First-principles data

Q: What does harmonic transition-state theory on RPBE//rev-vdW-DF2 give for the elementary step Ti(C6H6)2* + * → Ti(C6H6)* + C6H6* on Al-terminated Al3Ti(110) (remark: DFT didn't follow the whole path; the reactant is unbound in this method, so this means little)?
A: The log10 of the forward rate constant in s⁻¹ (200 °C) is 5.4, the log10 of the forward rate constant in s⁻¹ (300 °C) is 6.8 and the log10 of the forward rate constant in s⁻¹ (400 °C) is 7.8.

Task: estimate the r2SCAN-D4//ωB97X-D3(BJ) result for the gas-phase dissociative electron attachment e⁻ + Ni(CO)2(NCMe) → Ni(CO)(NCMe)⁻ + CO (NCMe: acetonitrile) (remark: not checked against measurements; the double hybrid and the other functionals disagree).
Answer: thermochemical threshold energy at 0 K 1.08 eV